DFT results

Q: What does scalar-relativistic r2SCAN give for an isolated pair of neutral V and Pb atoms (lowest electronic state found)?
A: The highest occupied orbital energy (1.3 Å apart) is -4.67 eV, the highest occupied orbital energy (1.4 Å apart) is -4.54 eV, the highest occupied orbital energy (1.5 Å apart) is -4.35 eV, the highest occupied orbital energy (1.6 Å apart) is -4.04 eV, the highest occupied orbital energy (1.8 Å apart) is -4.51 eV and the highest occupied orbital energy (2 Å apart) is -4.29 eV.

Task: estimate the scalar-relativistic r2SCAN result for an isolated neutral Te–Pb atom pair (lowest-energy electronic solution found).
Answer: highest occupied orbital energy (0.4 Å apart) -4.94 eV, highest occupied orbital energy (0.45 Å apart) -4.18 eV, highest occupied orbital energy (0.5 Å apart) -3.86 eV, highest occupied orbital energy (0.6 Å apart) -3.84 eV, highest occupied orbital energy (0.7 Å apart) -1.79 eV and highest occupied orbital energy (0.8 Å apart) -2.48 eV

Q: What does scalar-relativistic r2SCAN give for an isolated neutral Y–In atom pair (lowest-energy electronic solution found)?
A: The highest occupied orbital energy (0.3 Å apart) is -4.49 eV, the highest occupied orbital energy (0.35 Å apart) is -4.55 eV, the highest occupied orbital energy (0.4 Å apart) is -3.52 eV, the highest occupied orbital energy (0.45 Å apart) is -4.06 eV, the highest occupied orbital energy (0.5 Å apart) is -3.92 eV and the highest occupied orbital energy (0.6 Å apart) is -4.11 eV.

Q: What does scalar-relativistic r2SCAN give for an isolated neutral Lu–Hf atom pair (lowest-energy electronic solution found)?
A: The highest occupied orbital energy (1.5 Å apart) is -2.69 eV, the highest occupied orbital energy (1.6 Å apart) is -2.77 eV, the highest occupied orbital energy (1.8 Å apart) is -2.52 eV, the highest occupied orbital energy (2 Å apart) is -2.82 eV, the highest occupied orbital energy (2.2 Å apart) is -3.46 eV and the highest occupied orbital energy (2.4 Å apart) is -3.63 eV.

Task: estimate the scalar-relativistic r2SCAN result for an isolated neutral He–Cr atom pair (lowest-energy electronic solution found).
Answer: highest occupied orbital energy (0.05 Å apart) -3.80 eV, highest occupied orbital energy (0.07 Å apart) -3.29 eV, highest occupied orbital energy (0.1 Å apart) -2.89 eV, highest occupied orbital energy (0.125 Å apart) -2.94 eV, highest occupied orbital energy (0.15 Å apart) -3.10 eV and highest occupied orbital energy (0.2 Å apart) -3.63 eV

Q: What does scalar-relativistic r2SCAN give for an isolated neutral H–Ba atom pair (lowest-energy electronic solution found)?
A: The highest occupied orbital energy (0.05 Å apart) is -2.80 eV, the highest occupied orbital energy (0.07 Å apart) is -2.68 eV, the highest occupied orbital energy (0.1 Å apart) is -2.97 eV, the highest occupied orbital energy (0.125 Å apart) is -3.24 eV, the highest occupied orbital energy (0.15 Å apart) is -3.27 eV and the highest occupied orbital energy (0.2 Å apart) is -3.01 eV.

Task: estimate the scalar-relativistic r2SCAN result for an isolated neutral Mn–Tc atom pair (lowest-energy electronic solution found).
Answer: highest occupied orbital energy (2 Å apart) -3.55 eV

Q: What does scalar-relativistic r2SCAN give for an isolated neutral Co–Ag atom pair (lowest-energy electronic solution found)?
A: The highest occupied orbital energy (0.7 Å apart) is -4.73 eV, the highest occupied orbital energy (0.8 Å apart) is -4.83 eV, the highest occupied orbital energy (0.9 Å apart) is -4.72 eV, the highest occupied orbital energy (1 Å apart) is -4.58 eV, the highest occupied orbital energy (1.1 Å apart) is -4.41 eV and the highest occupied orbital energy (1.2 Å apart) is -3.71 eV.

Q: What does scalar-relativistic r2SCAN give for an isolated neutral Se–Hg atom pair (lowest-energy electronic solution found)?
A: The highest occupied orbital energy (0.35 Å apart) is -4.38 eV, the highest occupied orbital energy (0.4 Å apart) is -4.25 eV, the highest occupied orbital energy (0.45 Å apart) is -2.99 eV, the highest occupied orbital energy (0.5 Å apart) is -3.36 eV, the highest occupied orbital energy (0.6 Å apart) is -2.92 eV and the highest occupied orbital energy (0.7 Å apart) is -3.06 eV.

Q: What does scalar-relativistic r2SCAN give for an isolated neutral Cr–Hg atom pair (lowest-energy electronic solution found)?
A: The highest occupied orbital energy (0.3 Å apart) is -5.96 eV, the highest occupied orbital energy (0.35 Å apart) is -5.75 eV, the highest occupied orbital energy (0.4 Å apart) is -4.05 eV, the highest occupied orbital energy (0.45 Å apart) is -4.20 eV, the highest occupied orbital energy (0.5 Å apart) is -4.13 eV and the highest occupied orbital energy (0.6 Å apart) is -4.90 eV.

Q: What does scalar-relativistic r2SCAN give for an isolated neutral As–Nb atom pair (lowest-energy electronic solution found)?
A: The highest occupied orbital energy (0.7 Å apart) is -4.72 eV, the highest occupied orbital energy (0.8 Å apart) is -4.27 eV, the highest occupied orbital energy (0.9 Å apart) is -3.68 eV, the highest occupied orbital energy (1 Å apart) is -3.10 eV, the highest occupied orbital energy (1.1 Å apart) is -3.72 eV and the highest occupied orbital energy (1.2 Å apart) is -3.03 eV.

Task: estimate the scalar-relativistic r2SCAN result for an isolated neutral Ne–Ti atom pair (lowest-energy electronic solution found).
Answer: highest occupied orbital energy (0.125 Å apart) -3.54 eV, highest occupied orbital energy (0.15 Å apart) -3.48 eV, highest occupied orbital energy (0.2 Å apart) -3.19 eV, highest occupied orbital energy (0.25 Å apart) -3.64 eV, highest occupied orbital energy (0.3 Å apart) -4.39 eV and highest occupied orbital energy (0.35 Å apart) -4.56 eV

Task: estimate the scalar-relativistic r2SCAN result for an isolated neutral Be–La atom pair (lowest-energy electronic solution found).
Answer: highest occupied orbital energy (0.9 Å apart) -3.45 eV, highest occupied orbital energy (1 Å apart) -3.37 eV, highest occupied orbital energy (1.1 Å apart) -3.31 eV, highest occupied orbital energy (1.2 Å apart) -3.27 eV, highest occupied orbital energy (1.3 Å apart) -3.24 eV and highest occupied orbital energy (1.4 Å apart) -3.21 eV

Q: What does scalar-relativistic r2SCAN give for an isolated pair of neutral Mg and Sc atoms (lowest electronic state found)?
A: The highest occupied orbital energy (0.15 Å apart) is -3.88 eV, the highest occupied orbital energy (0.2 Å apart) is -2.71 eV, the highest occupied orbital energy (0.25 Å apart) is -2.45 eV, the highest occupied orbital energy (0.3 Å apart) is -2.07 eV, the highest occupied orbital energy (0.35 Å apart) is -2.07 eV and the highest occupied orbital energy (0.4 Å apart) is -5.20 eV.

Q: What does scalar-relativistic r2SCAN give for an isolated pair of neutral Be and Mg atoms (lowest electronic state found)?
A: The highest occupied orbital energy (0.6 Å apart) is -4.43 eV, the highest occupied orbital energy (0.7 Å apart) is -4.68 eV, the highest occupied orbital energy (0.8 Å apart) is -4.93 eV, the highest occupied orbital energy (0.9 Å apart) is -5.07 eV, the highest occupied orbital energy (1 Å apart) is -5.08 eV and the highest occupied orbital energy (1.1 Å apart) is -4.98 eV.

Q: What does scalar-relativistic r2SCAN give for an isolated neutral N–Ag atom pair (lowest-energy electronic solution found)?
A: The highest occupied orbital energy (1 Å apart) is -5.37 eV, the highest occupied orbital energy (1.1 Å apart) is -5.41 eV, the highest occupied orbital energy (1.2 Å apart) is -5.50 eV, the highest occupied orbital energy (1.3 Å apart) is -5.59 eV, the highest occupied orbital energy (1.4 Å apart) is -5.64 eV and the highest occupied orbital energy (1.5 Å apart) is -5.64 eV.

Task: estimate the scalar-relativistic r2SCAN result for an isolated pair of neutral Cu and In atoms (lowest electronic state found).
Answer: highest occupied orbital energy (1.3 Å apart) -4.39 eV, highest occupied orbital energy (1.4 Å apart) -4.13 eV, highest occupied orbital energy (1.5 Å apart) -3.93 eV, highest occupied orbital energy (1.6 Å apart) -4.18 eV, highest occupied orbital energy (1.8 Å apart) -4.35 eV and highest occupied orbital energy (2 Å apart) -4.47 eV

Q: What does scalar-relativistic r2SCAN give for an isolated neutral He–Rb atom pair (lowest-energy electronic solution found)?
A: The highest occupied orbital energy (2.2 Å apart) is -2.31 eV, the highest occupied orbital energy (2.4 Å apart) is -2.32 eV, the highest occupied orbital energy (2.6 Å apart) is -2.34 eV, the highest occupied orbital energy (2.8 Å apart) is -2.36 eV, the highest occupied orbital energy (3 Å apart) is -2.38 eV and the highest occupied orbital energy (3.25 Å apart) is -2.40 eV.

Task: estimate the scalar-relativistic r2SCAN result for an isolated neutral N–Ge atom pair (lowest-energy electronic solution found).
Answer: highest occupied orbital energy (1.5 Å apart) -7.24 eV

Q: What does scalar-relativistic r2SCAN give for an isolated neutral Cr–W atom pair (lowest-energy electronic solution found)?
A: The highest occupied orbital energy (1.3 Å apart) is -3.89 eV, the highest occupied orbital energy (1.4 Å apart) is -4.05 eV, the highest occupied orbital energy (1.5 Å apart) is -4.27 eV, the highest occupied orbital energy (1.6 Å apart) is -4.53 eV, the highest occupied orbital energy (1.8 Å apart) is -4.18 eV and the highest occupied orbital energy (2 Å apart) is -4.00 eV.

Task: estimate the scalar-relativistic r2SCAN result for an isolated neutral Li–V atom pair (lowest-energy electronic solution found).
Answer: highest occupied orbital energy (1.3 Å apart) -3.06 eV, highest occupied orbital energy (1.4 Å apart) -3.07 eV, highest occupied orbital energy (1.5 Å apart) -2.85 eV, highest occupied orbital energy (1.6 Å apart) -2.68 eV, highest occupied orbital energy (1.8 Å apart) -3.62 eV and highest occupied orbital energy (2 Å apart) -3.54 eV

Q: What does scalar-relativistic r2SCAN give for an isolated neutral O–La atom pair (lowest-energy electronic solution found)?
A: The highest occupied orbital energy (0.2 Å apart) is -2.92 eV, the highest occupied orbital energy (0.25 Å apart) is -2.06 eV, the highest occupied orbital energy (0.3 Å apart) is -2.81 eV, the highest occupied orbital energy (0.4 Å apart) is -2.48 eV, the highest occupied orbital energy (0.45 Å apart) is -2.38 eV and the highest occupied orbital energy (0.5 Å apart) is -3.04 eV.

Task: estimate the scalar-relativistic r2SCAN result for an isolated neutral Ca–Se atom pair (lowest-energy electronic solution found).
Answer: highest occupied orbital energy (2 Å apart) -4.20 eV and highest occupied orbital energy (2.2 Å apart) -4.48 eV

Q: What does scalar-relativistic r2SCAN give for an isolated neutral V–Se atom pair (lowest-energy electronic solution found)?
A: The highest occupied orbital energy (0.25 Å apart) is -2.33 eV, the highest occupied orbital energy (0.3 Å apart) is -2.73 eV, the highest occupied orbital energy (0.35 Å apart) is -2.80 eV, the highest occupied orbital energy (0.4 Å apart) is -3.98 eV, the highest occupied orbital energy (0.45 Å apart) is -4.02 eV and the highest occupied orbital energy (0.5 Å apart) is -3.92 eV.